DFT results

| Crystal | Space group | Theory | Result |
|---|---|---|---|
| Ca2FeIr3Ga4 | P-4m2 | r2SCAN meta-GGA | magnitude of the Fe spin magnetic moment with spin-orbit coupling 2.79 μ_B; total spin magnetization with SOC 2.38 μB per formula unit |
| TaNbFe | I4mm | r2SCAN meta-GGA | magnitude of the Ta spin magnetic moment with spin-orbit coupling 0.28 μ_B; magnitude of the Nb spin magnetic moment with spin-orbit coupling 0.35 μ_B; magnitude of the Fe spin magnetic moment with spin-orbit coupling 1.94 μ_B; total spin magnetization with SOC 0.82 μB per formula unit |
| Sc2TiTe4 | C2/m | r2SCAN+rVV10 | magnitude of the Ti spin magnetic moment with spin-orbit coupling 1.28 μ_B |
| pyrochlore Ir2La2O7 | - | r2SCAN meta-GGA | magnitude of the Ir spin magnetic moment with spin-orbit coupling 0.00 μ_B |
| trigonal Cl8Mn2NaTl3 | P-3m1, no. 164 | r2SCAN+U+rVV10 | magnitude of the Mn spin magnetic moment with spin-orbit coupling 4.27 μ_B |
| monoclinic BaCaGdO6Sb | C2/c, no. 15 | r2SCAN meta-GGA | magnitude of the Gd spin magnetic moment with spin-orbit coupling 6.80 μ_B |
| monoclinic ClCs2F6Re | C2/m, no. 12 | r2SCAN meta-GGA | magnitude of the Re spin magnetic moment with spin-orbit coupling 0.86 μ_B; total spin magnetization with SOC 1.92 μB per formula unit |
| TlPbCo2Cl8 | R-3 | r2SCAN+U+rVV10 | magnitude of the Co spin magnetic moment with spin-orbit coupling 2.60 μ_B; total spin magnetization with SOC 6.76 μB per formula unit |
| Fe2HfGe | Fm-3m | r2SCAN meta-GGA | magnitude of the Fe spin magnetic moment with spin-orbit coupling 0.28 μ_B |
| monoclinic CeN4Pu2U | P2/m, no. 10 | r2SCAN meta-GGA | magnitude of the Ce spin magnetic moment with spin-orbit coupling 0.30 μ_B; magnitude of the U spin magnetic moment with spin-orbit coupling 0.59 μ_B; total spin magnetization with SOC 9.41 μB per formula unit |
| trigonal Ac3LiO9Ru2 | P-3m1, no. 164 | r2SCAN meta-GGA | magnitude of the Ru spin magnetic moment with spin-orbit coupling 1.10 μ_B; total spin magnetization with SOC 3.99 μB per formula unit |
| triclinic B2FeO6Sn | P-1, no. 2 | r2SCAN+U | magnitude of the Fe spin magnetic moment with spin-orbit coupling 3.52 μ_B |
| tetragonal Ga2Hf2Nb | P4/mbm, no. 127 | r2SCAN meta-GGA | magnitude of the Nb spin magnetic moment with spin-orbit coupling 0.50 μ_B |
| MnPt14Cu | P4/mmm | r2SCAN meta-GGA | magnitude of the Mn spin magnetic moment with spin-orbit coupling 4.02 μ_B |
| triclinic Fe3Mn3O16Te2 | P1, no. 1 | r2SCAN+U | magnitude of the Fe spin magnetic moment with spin-orbit coupling 3.93 μ_B; total spin magnetization with SOC 9.00 μB per formula unit |
| cubic CeOs4P12 | Im-3, no. 204 | r2SCAN meta-GGA | magnitude of the Ce spin magnetic moment with spin-orbit coupling 0.47 μ_B |